Computed values

When Er2Sn2O7 [Fd-3m] (at 300 K) is calculated with r²SCAN, the phonon frequency below which 50% of the heat is carried is 48 1/cm and the phonon frequency below which 90% of the heat is carried is 239 1/cm.